{"formula": "Ti2V4MoWSi4", "sg": "Cm", "xc": "r²SCAN", "formation energy [eV/atom]": -0.3}
{"formula": "Co4Sn", "sg": "R-3m", "xc": "PET-OMat-S (machine-learned potential)", "formation energy [eV/atom]": 0.4}
{"formula": "MgTi2Ga", "sg": "I-4m2", "xc": "PBEsol", "formation energy [eV/atom]": -0.1}
{"formula": "Ta2GaGe", "sg": "P63/mmc", "xc": "PBEsol", "formation energy [eV/atom]": 0.1}
{"formula": "Sc3PtZn2", "sg": "P-3m1", "xc": "RPA@r2SCAN", "formation energy [eV/atom]": -0.7}
{"formula": "PdZn7", "sg": "Fm-3m", "xc": "SevenNet-0 (machine-learned potential)", "formation energy [eV/atom]": -0.2}
{"formula": "BaSrCaFeO6", "sg": "P42/mmc", "xc": "HSE06", "remark": "doubtful: it includes the strain energy of another functional's geometry", "formation energy [eV/atom]": -2.0}
{"formula": "PbHg3Se3Te", "sg": "Pmm2", "xc": "HSE06", "formation energy [eV/atom]": -0.3}
{"formula": "LaFeIrSi2", "sg": "I-4m2", "xc": "MACE-MPA-0 (machine-learned potential)", "formation energy [eV/atom]": -0.8}
{"formula": "WPt6Ga", "sg": "P4/mmm", "xc": "PBEsol", "formation energy [eV/atom]": -0.3}
{"formula": "Mn4P2O9", "sg": "Pnma", "xc": "vdW-DF", "remark": "doubtful: it includes the strain energy of another functional's geometry", "formation energy [eV/atom]": -1.9}
{"formula": "SrPd2ZnAl", "sg": "I-4m2", "xc": "LDA", "formation energy [eV/atom]": -0.6}